Computed values

- CaSrNF (R3m), -0.5% biaxial strain in the (0001) plane: HSE06@PBE theoretical minimum vertical band gap 2.986 eV